| crystal | system | method | remark | result |
|---|---|---|---|---|
| clean (0001) surface of ruthenium | reaction Hf(NMe2)4 → Hf(NMe2)3* + NMe2* (Hf(NMe2)4 = tetrakis(dimethylamido)hafnium) at a full inhibitor layer of bis(dimethylamino)dimethylsilane (bound by SiMe2(NMe2)2 → SiC6H17N2* + ½ H2; 1.9 per nm²), 10 Pa gas pressure, 1.57 nm² cell | transition-state theory on rev-vdW-DF2//r²SCAN+rVV10 | not checked against measurements; from a constrained structure, not a true saddle; the final products' energy is unknown; the inhibitors move aside, over an unknown barrier; with estimated vibrations | log10 of the net rate per site in s⁻¹ at 150 °C, ignoring competing reactions -30.8; log10 of the net rate per site in s⁻¹ at 250 °C, ignoring competing reactions -26.2; log10 of the net rate per site in s⁻¹ at 350 °C, ignoring competing reactions -23.0 |
| bare TiN(100) surface | reaction TiCl4 → TiCl3* + Cl* at a full inhibitor layer of bis(dimethylamino)dimethylsilane (bound by SiMe2(NMe2)2 → SiC4H12N* + C2H6N*; 1.1 per nm²), less one molecule per cell,, 10 Pa gas pressure, 1.78 nm² cell | transition-state theory on optB88-vdW//r²SCAN+rVV10 | not checked against measurements; its electronic state is in doubt; the product can fall back, so it assumes a further step that takes 1 s; with estimated vibrations | log10 of the net rate per site in s⁻¹ at 150 °C, ignoring competing reactions -11.0; log10 of the net rate per site in s⁻¹ at 250 °C, ignoring competing reactions -8.8; log10 of the net rate per site in s⁻¹ at 350 °C, ignoring competing reactions -7.2 |
| amorphous Al2O3 with 7.2 OH/nm² | reaction C2H6ClOSi* + H* → C2H7ClOSi at a full inhibitor layer of dichlorodimethylsilane (bound by SiMe2Cl2 + H* → SiC2H6Cl* + HCl; 3.6 per nm²), A = 1.11 nm² per cell | transition-state theory on HSE06-D3(BJ)//r²SCAN+rVV10 | r2SCAN+rVV10 missed its lab check on layers' densities and losses; one patch of a glass that a learned potential made; the loss may only thin the layer; the slab has a lower form | log10 of the net rate per site in s⁻¹ at 150 °C, ignoring competing reactions 2.4; log10 of the net rate per site in s⁻¹ at 250 °C, ignoring competing reactions 5.6; log10 of the net rate per site in s⁻¹ at 350 °C, ignoring competing reactions 7.5; log10 of the net rate per site in s⁻¹ at 450 °C, ignoring competing reactions 8.5 |
| amorphous HfO2 with 6.7 OH/nm² | reaction HfCl4 → HfCl3* + Cl* at a full inhibitor layer of aniline (bound by aniline + OH* → C6H6N* + H2O; 4.2 per nm²), 10 Pa gas pressure, 1.19 nm² cell | transition-state theory on HSE06-D3(BJ)//r²SCAN+rVV10 | not checked against measurements; an unconfirmed saddle; one patch of a glass that a learned potential made; other bonds change too; the product can fall back, so it assumes a further step that takes 1 s; with estimated vibrations | log10 of the net rate per site in s⁻¹ at 150 °C, ignoring competing reactions -23.2; log10 of the net rate per site in s⁻¹ at 250 °C, ignoring competing reactions -21.4; log10 of the net rate per site in s⁻¹ at 350 °C, ignoring competing reactions -20.1 |
| a-Si3N4 with 4.3 NH2/nm² and 4.3 NH/nm² | reaction Ru(tmm)(CO)3 → Ru(tmm)(CO)2* + CO (Ru(tmm)(CO)3 = tricarbonyl(trimethylenemethane)ruthenium) at a full inhibitor layer of butanal (bound by butanal → C4H8O*; 0.9 per nm²), 10 Pa gas pressure, 1.16 nm² cell | transition-state theory on rev-vdW-DF2//r²SCAN+rVV10 | not checked against measurements; an unconfirmed saddle; its edge-sharing tetrahedra may be unusually reactive; one patch of a glass that a learned potential made; the slab has a lower form; with estimated vibrations | log10 of the net rate per site in s⁻¹ at 150 °C, ignoring competing reactions -13.0; log10 of the net rate per site in s⁻¹ at 250 °C, ignoring competing reactions -10.5; log10 of the net rate per site in s⁻¹ at 350 °C, ignoring competing reactions -8.8 |
| amorphous SiO2 with 4.1 OH per nm² | reaction O-[C4H12NSi]* + Ru(EtCp)(NC4H4) → O-Ru(NC4H4)* + [C4H12NSi]EtCp (Ru(EtCp)(NC4H4) = (ethylcyclopentadienyl)(pyrrolyl)ruthenium) at a full inhibitor layer of bis(dimethylamino)dimethylsilane (bound by SiMe2(NMe2)2 + H* → SiC4H12N* + C2H7N; 2.1 per nm²), less one molecule per cell,, 1.45 nm² cell, gas at 10 Pa | transition-state theory on ωB97M-V//r²SCAN+rVV10 | not checked against measurements; from a constrained structure, not a true saddle; one patch of a glass that a learned potential made; the final products' energy is unknown; the reference layer relaxed to a lower form; the slab has a lower form; with estimated vibrations | log10 of the net rate per site in s⁻¹ at 150 °C, ignoring competing reactions -50.1; log10 of the net rate per site in s⁻¹ at 250 °C, ignoring competing reactions -40.9; log10 of the net rate per site in s⁻¹ at 350 °C, ignoring competing reactions -34.7 |
| clean (110) surface of tungsten | reaction HfCp(NMe2)3 → Hf(C5H5)(NMe2)2* + NMe2* (HfCp(NMe2)3 = (cyclopentadienyl)tris(dimethylamido)hafnium) at a full inhibitor layer of acetic acid (bound by AcOH → C2H3O2* + ½ H2; 7.4 per nm²), 10 Pa gas pressure, 1.48 nm² cell | transition-state theory on rev-vdW-DF2//r²SCAN+rVV10 | not checked against measurements; from a constrained structure, not a true saddle; the final products' energy is unknown; the inhibitors move aside, over an unknown barrier; with estimated vibrations | log10 of the net rate per site in s⁻¹ at 150 °C, ignoring competing reactions -95.8; log10 of the net rate per site in s⁻¹ at 250 °C, ignoring competing reactions -78.9; log10 of the net rate per site in s⁻¹ at 350 °C, ignoring competing reactions -67.3 |
| clean (110) surface of molybdenum | reaction MoOCl4 → MoOCl4* (between the inhibitors) at a full inhibitor layer of butanal (bound by butanal → C4H7O* + ½ H2; 5.9 per nm²), less one molecule per cell,, 10 Pa gas pressure, 1.54 nm² cell | transition-state theory on r²SCAN+rVV10 | not checked against measurements; from a constrained structure, not a true saddle; other bonds change too; the adsorbed precursor is ionized, so this holds only at about one per cell; the product can fall back, so it assumes a further step that takes 1 s; the top may be a constrained point on the way into the layer; with estimated vibrations | log10 of the net rate per site in s⁻¹ at 250 °C, ignoring competing reactions 4.2; log10 of the net rate per site in s⁻¹ at 400 °C, ignoring competing reactions 4.1; log10 of the net rate per site in s⁻¹ at 550 °C, ignoring competing reactions 2.7 |
| clean (111) surface of copper | reaction RuO4 → RuO3* + O* at a full inhibitor layer of butylamine (bound by BuNH2 → C4H10N* + ½ H2; 6.1 per nm²), less one molecule per cell,, 10 Pa gas pressure, 1.48 nm² cell | transition-state theory on rev-vdW-DF2//r²SCAN+rVV10 | not checked against measurements; from a constrained structure, not a true saddle; the product can fall back, so it assumes a further step that takes 1 s; with estimated vibrations | log10 of the net rate per site in s⁻¹ at 150 °C, ignoring competing reactions -8.0; log10 of the net rate per site in s⁻¹ at 250 °C, ignoring competing reactions -6.3; log10 of the net rate per site in s⁻¹ at 350 °C, ignoring competing reactions -5.2 |